First-principles data

1. KScAg$_4$O$_4$ in I$\bar{4}$m2: SevenNet-l3i5 (machine-learned potential) ΔE$_f$ -0.92 eV per atom
2. PbSnO3 in P4mm: PBE ΔE$_f$ -1.37 eV per atom
3. Sb$_2$RuCoO$_6$ in P4mm: LDA (remark: doubtful) ΔE$_f$ -1.19 eV per atom
4. InGaAl2O6 in Cm: PBE (remark: doubtful: it includes the strain energy of another functional's geometry) ΔE$_f$ -2.28 eV per atom
5. La$_2$MnGa$_{10}$ in I4/mmm: PBE ΔE$_f$ -0.40 eV per atom
6. Cd$_2$SnZnO$_4$ in Pm: PBEsol+D3(BJ) (remark: doubtful: it includes the strain energy of another functional's geometry) ΔE$_f$ -1.14 eV per atom
7. VCo$_3$N in Pm$\bar{3}$m: PBE ΔE$_f$ 0.03 eV per atom
8. TiVO$_4$ in I$\bar{4}$m2: PBE (remark: doubtful: it includes the strain energy of another functional's geometry) ΔE$_f$ -2.62 eV per atom
9. Co$_4$AlGe$_3$ in R3: optB88-vdW (remark: doubtful: it includes the strain energy of another functional's geometry) ΔE$_f$ -0.26 eV per atom
10. Be$_3$PbS$_2$Se$_2$ in R3m: PET-OMat-S (machine-learned potential) ΔE$_f$ -0.69 eV per atom
11. Ba$_2$PbRuO$_6$ in C2/m: revTPSS (remark: doubtful: it includes the strain energy of another functional's geometry) ΔE$_f$ -1.69 eV per atom
12. In$_2$AlSb$_3$ in C222$_1$: r²SCAN+D4 (remark: doubtful: it includes the strain energy of another functional's geometry) ΔE$_f$ -0.22 eV per atom